formula, symmetry, case, functional, result
Al2 Pt2 Rh1 Zn1 Zr3, Amm2, -, r2SCAN, bulk modulus 162 GPa
AlAm3O6, Cmc21, -, r2SCAN, net magnetic moment 1.80 μB/atom
tetragonal SrCrO3, -, -, r2SCAN+U, resistivity times mean free path along worst axis 219 ×10⁻¹⁶ Ω m²
SrCaNi2As2, P-3m1, -, r2SCAN, states at the Fermi level per eV per atom of its element (Sr 4d) 0.24; states at the Fermi level per eV per atom of its element (Ca 3d) 0.23; states at the Fermi level per eV per atom of its element (Ni 3d) 1.12; states at the Fermi level per eV per atom of its element (As 4s) 0.018; states at the Fermi level per eV per atom of its element (As 4p) 0.54
Cr1 Ge1 O6 Pt1, P42nm, -, r2SCAN, mean Bader charge (Pt) 1.78 e; mean Bader charge (Cr) 2.07 e; mean Bader charge (Ge) 2.57 e; mean Bader charge (O) -1.07 e
Mo1 Se6 Te2 W3, P-6m2, -, HSE06, calculated least direct gap 0.88 eV; calculated band gap with spin-orbit coupling 0.58 eV; calculated least direct gap with spin-orbit coupling 0.58 eV
Ba1 Ca1 Pt1 Sr2, P4/mmm, -, r2SCAN, "sizes of spin moments (with spin-orbit coupling, Ba) 0.20 μB; net spin moment (with spin-orbit coupling) 0.77 μB per formula unit"
Ni4 Y1 Zr1, F-43m, -, r2SCAN, formation energy -0.34 eV/atom
Sc1 Sn1 Zn1, P63/mmc, -, r2SCAN, formation energy -0.46 eV/atom
Ba1 O9 Sn3 Sr2, C2, Mössbauer signal from 119Sn nuclei, r2SCAN, mean isomer shift against CaSnO3 or SnO2 0.03 mm/s
HfNi4P2, P42/mnm, -, r2SCAN, states at the Fermi level 0.77 per eV per atom
Cu2 O24 P6 Sb1 V3, P1, -, r2SCAN+U, states at the Fermi level 0.28 per eV per atom